Computed values

compound & symmetry & case & method & remark & result \\
\hline
Mo(110)-(2×1) with 0.5 ML of O in threefold hollow sites & - & Cl atom (in Cl2HSi; bonded to Si; one of 2 alike) of reacted SiHCl3 (split into Cl2HSi (on O) and Cl (on Mo)), at a coverage of 0.89/nm² & RPBE ΔSCF on r2SCAN+rVV10 geometries & its lab check passed, but had no case like this; other products may be lower & binding energy Eb of the chlorine 2p3/2 level with respect to the Fermi energy after calibration to one experimental line 200.25 eV \\
bare ruthenium(0001) & - & reaction HfCp2Me2 → C12H15Hf* + H* (by C-H scission; HfCp2Me2 = bis(cyclopentadienyl)dimethylhafnium), 1.01 nm² supercell, gas pressure 10 Pa & transition-state theory on r2SCAN+rVV10 & this method missed its lab check on sticking probabilities; a lower path may exist; assumes that the H is carried off; with estimated vibrations & log10(r_net / s⁻¹) per site at 150 °C, competing reactions neglected 4.1; log10(r_net / s⁻¹) per site at 250 °C, competing reactions neglected 4.1; log10(r_net / s⁻¹) per site at 350 °C, competing reactions neglected 4.1; log10(r_net / s⁻¹) per site at 450 °C, competing reactions neglected 4.0 \\
the reaction AlBrI* → AlBr* + I* on Al-terminated Al3Ta(110) & - & - & harmonic transition-state theory on r2SCAN+rVV10//rev-vdW-DF2 & the same calculation in rev-vdW-DF2 missed its lab check on barriers & decadic logarithm of the forward rate coefficient in s⁻¹ at 200 °C 5.4; decadic logarithm of the forward rate coefficient in s⁻¹ at 300 °C 6.6; decadic logarithm of the forward rate coefficient in s⁻¹ at 400 °C 7.5 \\
rhombohedral Rh3Y2Ge & R-3m & - & PBEsol + Boltzmann transport & the same calculation in r2SCAN missed its lab check & phonon-limited electrical resistivity along a at 295 K 39.5 uOhm cm; ρph along the c axis at 295 K 15.3 uOhm cm; average electrical resistivity over crystal directions at 295 K, phonon scattering only 25.9 uOhm cm \\
hexagonal Hf & P6_3/mmc & W diffusion by exchange with a vacancy, substituting for Hf, as a complex with a vacant Hf site & optB86b-vdW on r2SCAN geometries & not checked against measurements & activation energy for migration within the (001) plane 0.83 eV; upper bound on the 3D migration barrier 0.97 eV; highest saddle-point energy for solute jumps, relative to the most stable solute–vacancy pair 0.83 eV; Eb(solute–vacancy), with Eb > 0 for attraction 0.13 eV \\
gas-phase dissociation InMe2(SMe)⁻ → InMe2 + SMe⁻ & - & - & ωB97M-V//ωB97X-D3(BJ) & not checked against measurements & ΔE of dissociation at 0 K 1.88 eV \\
[Ru(OH)3(H2O)3]⁺/⁰ couple in water & - & - & ωB97M-V/SMD//B3LYP-D4 with 12 explicit outer waters & the method's mean absolute error on like measurements is 0.19 V & standard electrode potential vs SHE 0.65 V \\
gaseous VBr4 & - & name: vanadium tetrabromide & ωB97M-V//ωB97X-D3(BJ) & - & cation energy change on optimisation from the neutral molecule's geometry -0.19 eV; negative-ion energy change on relaxing from the neutral's geometry -0.44 eV \\